Computed values

Task: estimate the HSE06 on r²SCAN+rVV10 geometries result for antipolar orthorhombic (Pbca) ZrO2 with Sm on 12.5% of the cation sites and compensating vacancies on 3.12% of the O sites (stress-free, one quasi-random Zr28Sm4O62 cell) (remark: not checked against measurements; 4f levels left out).
Answer: calculated electronic band gap (counting any defect levels) 5.23 eV

Q: What does HSE06 give for Ga/F co-substituted polar orthorhombic Hf$_{0.5}$Zr$_{0.5}$O$_{2}$, Ga at 6.25% of the cation sublattice and F at 3.12% of the anion sublattice (zero pressure, one Hf$_{15}$Zr$_{15}$Ga$_{2}$O$_{62}$F$_{2}$ SQS) (remark: not checked against measurements)?
A: The calculated electronic band gap (counting any defect levels) is 5.77 eV.

Q: What does HSE06 on r²SCAN+rVV10 geometries give for Al–Sc co-doped polar o-phase Hf$_{0.5}$Zr$_{0.5}$O$_{2}$ (Pca2_1) with Al on 6.25% and Sc on 6.25% of cation sites, compensated by vacancies on 3.12% of O sites (zero pressure, one Hf$_{14}$Zr$_{14}$Al$_{2}$Sc$_{2}$O$_{62}$ SQS) (remark: not checked against measurements; a more distorted form of the stress-free polar phase is lower)?
A: The calculated electronic band gap (counting any defect levels) is 5.09 eV.

Q: What does r²SCAN give for antipolar orthorhombic (Pbca) HfO2 with La on 6.25% of the cation sites, Al on 6.25% of the cation sites and compensating vacancies on 3.12% of the O sites (stress-free, one quasi-random Hf28La2Al2O62 cell) (remark: not checked against measurements)?
A: The calculated electronic band gap (counting any defect levels) is 4.49 eV.

Q: What does HSE06 on r²SCAN+rVV10 geometries give for Ta/N co-substituted polar orthorhombic ZrO$_{2}$, Ta at 12.5% of the cation sublattice and N at 6.25% of the anion sublattice (fully relaxed, one Zr$_{28}$Ta$_{4}$O$_{60}$N$_{4}$ SQS, uniform switching through the tetragonal P4_2/nmc structure)?
A: The calculated electronic band gap (at the transition state) is 4.75 eV.

Q: What does r²SCAN+rVV10 give for sphalerite-type Zn$_{0.67}$Mg$_{0.33}$O with Y occupying 4.17% of the cation sublattice and compensating vacancies occupying 2.08% of it (zero pressure, one Zn$_{29}$Mg$_{16}$Y$_{2}$O$_{48}$ SQS) (remark: the same calculation in HSE06 missed its lab check)?
A: The calculated electronic band gap (counting any defect levels) is 1.84 eV.

Q: What does r²SCAN give for wurtzite AlN alloyed with B at 25% of the cation sites (zero pressure, one Al$_{36}$B$_{12}$N$_{48}$ SQS) (remark: the same calculation in HSE06 missed its lab check)?
A: The calculated electronic band gap (counting any defect levels) is 4.45 eV.

Task: estimate the DD-PBE0 on r²SCAN+rVV10 geometries result for rutile TiO2 with 2 La for Ti and 1 O vacancy in 8 formula units (lowest arrangement found, (110) film at -2% biaxial strain, space group P1) (remark: not checked against measurements; the rutile cell is probably only metastable; the rutile cell is partly reconstructed; for one orientation of the dopants).
Answer: calculated electronic band gap 4.53 eV